{"compound": "AgAuF₆", "space_group": "P312, no. 149", "system": "Pd_Ag defect, 1 in 6", "method": "r²SCAN", "net spin moment of the cell [μB]": 3, "largest spin moment on one atom [μB]": 0.443}
{"compound": "InPt₉Ti₂", "space_group": "P4/mmm, no. 123", "system": "vanadium substitutional on titanium, 1 in 4", "method": "PBEsol", "substitution energy [eV]": 1.90}
{"compound": "AlGeO₃(101̄0)", "space_group": "P3̄1m, no. 162", "system": "16.8 Å film", "method": "PBEsol", "ionization potential [eV]": 6.64}
{"compound": "Ni₂Mn₂Pd₂CoFe", "space_group": "P2/m, no. 10", "method": "PBEsol", "remark": "doubtful", "mean distance from Co to its 12 nearest neighbours [Å]": 2.511, "mean distance from Fe to its 12 nearest neighbours [Å]": 2.517}
{"compound": "SnCuNb(010)", "space_group": "Pnma, no. 62", "system": "3.9 Å film", "method": "HSEsol+SOC", "remark": "doubtful: it includes the strain energy of another functional's geometry", "surface energy [J/m²]": 1.66}
{"compound": "BaRuO3", "space_group": "P63mc", "system": "F substituting for O, 5.56% F", "method": "r²SCAN", "remark": "doubtful: the cells may differ in a second way, such as a distortion that only some of them made, so their differences needn't come from the stated change", "density of states within about 0.4 eV of the Fermi level [states/eV per atom]": 0.511}
{"compound": "Ca2Ni2Ga3", "space_group": "C2/m", "system": "(100) surface, 13.4 Å film", "method": "r²SCAN", "work function [eV]": 3.19}
{"compound": "BiInMg(110)", "space_group": "F4̄3m, no. 216", "system": "7.4 Å film", "method": "SG4", "computed band gap [eV]": 0.00}